formula & symmetry & case & functional & remark & result \\
\hline
Pt4Ag & R-3m & - & r2SCAN+SOC & - & density of states within about 0.2 eV of the Fermi energy 1.131 states/eV per atom \\
Rh2Cr & - & thin (001)-oriented layer, ≈11 Å thick, Cr → Mo substitution at the outermost Cr sites & GGA-PBEsol & - & density of states within about 0.2 eV of the Fermi energy 0.993 states/eV per atom \\
GaRu4Sc5 (101) surface & P4/mmm, no. 123 & film thickness 9.4 Å & GGA-PBEsol & - & density of states within about 0.2 eV of the Fermi energy 0.812 states/eV per atom \\
Sc4O & Cmce, no. 64 & - & GGA-PBEsol & - & density of states within about 0.2 eV of the Fermi energy 1.587 states/eV per atom; shear modulus (VRH average) 38.12 GPa; Hill-averaged Young's modulus 98.03 GPa; isotropic Poisson ratio (VRH) 0.286; longitudinal wave speed cL in a polycrystal 6.035 km/s; polycrystalline transverse sound velocity 3.304 km/s \\
PtIrZr2Si2 (100) surface & Pmn21, no. 31 & film thickness 7.8 Å & GGA-PBEsol & - & density of states within about 0.2 eV of the Fermi energy 0.748 states/eV per atom \\
Ni2Si & - & (100) film, about 8 Å thick, with Pt for the outermost Ni & SCAN+rVV10 & - & density of states within about 0.2 eV of the Fermi energy 0.347 states/eV per atom \\
Ti2MoFe & P4/mmm & (110) surface, 4.3 Å film & HSE06 & - & density of states within about 0.2 eV of the Fermi energy 0.860 states/eV per atom \\
CoZrGe (100) surface & P4/nmm, no. 129 & film thickness 3.8 Å & MS0 & - & density of states within about 0.2 eV of the Fermi energy 0.866 states/eV per atom \\
PbTe3 (100) surface & P4/nmm, no. 129 & film thickness 8.9 Å & r²SCAN & doubtful & density of states within about 0.2 eV of the Fermi energy 0.372 states/eV per atom \\
CuTiSb (001) surface & I4/mmm, no. 139 & film thickness 6.7 Å & GGA-PBEsol & - & density of states within about 0.2 eV of the Fermi energy 0.892 states/eV per atom \\
AuNb8 (100) surface & I4/mmm, no. 139 & film thickness 4.8 Å & GGA-PBEsol & - & density of states within about 0.2 eV of the Fermi energy 0.895 states/eV per atom \\
NiNbHfSi2 & C2/m, no. 12 & - & r2SCAN+rVV10 & - & density of states within about 0.2 eV of the Fermi energy 0.475 states/eV per atom \\
CuNiMg4 (101) surface & P4/mcc, no. 124 & film thickness 4.0 Å & TM & doubtful & density of states within about 0.2 eV of the Fermi energy 0.540 states/eV per atom \\
TiHf2N (010) surface & Immm, no. 71 & film thickness 4.1 Å & vdW-DF2 & - & density of states within about 0.2 eV of the Fermi energy 0.570 states/eV per atom \\
ordered LaP0.8As0.2 & - & thin (001)-oriented layer, ~11 Å thick ({110} of the parent cubic lattice), outermost La replaced by Ce & PBEsol+SOC & - & density of states within about 0.2 eV of the Fermi energy 1.930 states/eV per atom; largest local magnetic moment (spin contribution) 0.682 Bohr magnetons; highest atom-resolved orbital moment mL in absolute value 0.665 Bohr magnetons \\
YIr4Ga6 & I-42m & (001) surface, 9.2 Å film & MS0 & - & density of states within about 0.2 eV of the Fermi energy 0.533 states/eV per atom \\
Fe3N2 (100) surface & Pnma, no. 62 & film thickness 8.5 Å & HISS & - & density of states within about 0.2 eV of the Fermi energy 0.055 states/eV per atom; near-EF spin polarization -7.37 %; largest local magnetic moment (spin contribution) 3.374 Bohr magnetons \\
SrPdRuGe2 & I-4m2 & (100) surface, 8.4 Å film & r2SCAN+SOC & - & density of states within about 0.2 eV of the Fermi energy 0.421 states/eV per atom \\
MnScGe (001) surface & P4/nmm, no. 129 & film thickness 20.2 Å & HSE06 & - & density of states within about 0.2 eV of the Fermi energy 0.325 states/eV per atom; near-EF spin polarization -63.23 %; largest local magnetic moment (spin contribution) 3.841 Bohr magnetons \\
Al5Co4Ir & Cmmm, no. 65 & - & OFR2 & - & density of states within about 0.2 eV of the Fermi energy 0.442 states/eV per atom \\
NbTa2TiC4 (110) surface & P4/mmm, no. 123 & film thickness 4.4 Å & HSE06 & - & density of states within about 0.2 eV of the Fermi energy 0.288 states/eV per atom \\
Bi3In4Au3 & P3m1, no. 156 & - & r2SCAN+SOC & doubtful & density of states within about 0.2 eV of the Fermi energy 0.399 states/eV per atom \\
Pt3V2 (110) surface & I4/mmm, no. 139 & film thickness 3.8 Å & HSEsol & doubtful & density of states within about 0.2 eV of the Fermi energy 0.931 states/eV per atom \\
Co4LaCaAs4 (101) surface & P4/mmm, no. 123 & film thickness 7.4 Å & r²SCAN & - & density of states within about 0.2 eV of the Fermi energy 0.488 states/eV per atom; near-EF spin polarization 6.10 % \\
Hf3CSb (100) surface & Cmcm, no. 63 & film thickness 7.0 Å & GGA-PBEsol & - & density of states within about 0.2 eV of the Fermi energy 0.731 states/eV per atom \\
Zn4Sc3Si2 (10-10) surface & P-62m, no. 189 & film thickness 22.2 Å & LDA & - & density of states within about 0.2 eV of the Fermi energy 0.382 states/eV per atom \\
WV9 (010) surface & P21/m, no. 11 & film thickness 6.3 Å & r²SCAN & - & density of states within about 0.2 eV of the Fermi energy 1.423 states/eV per atom \\
InRhU & P-62m, no. 189 & - & HISS & - & density of states within about 0.2 eV of the Fermi energy 0.552 states/eV per atom; near-EF spin polarization 3.39 %; largest local magnetic moment (spin contribution) 2.051 Bohr magnetons \\
VNi2Te3 & P21/m & sheet, 1 layer & HSE03 & - & density of states within about 0.2 eV of the Fermi energy 0.338 states/eV per atom \\
GaAgMg2Ba (100) surface & I4mm, no. 107 & film thickness 4.7 Å & vdW-DF2 & doubtful & density of states within about 0.2 eV of the Fermi energy 0.808 states/eV per atom \\
AuRh2La2 & P4/mbm, no. 127 & - & HSE06 & - & density of states within about 0.2 eV of the Fermi energy 0.496 states/eV per atom \\
PtZr2Ge (010) surface & P21/m, no. 11 & film thickness 7.8 Å & GGA-PBEsol & - & density of states within about 0.2 eV of the Fermi energy 0.781 states/eV per atom \\